With LAK, we obtain for tetragonal In₂B₃N₅ in I4̄m2, #119 (under 8 GPa pressure) a theoretical energy band gap of 1.13 eV.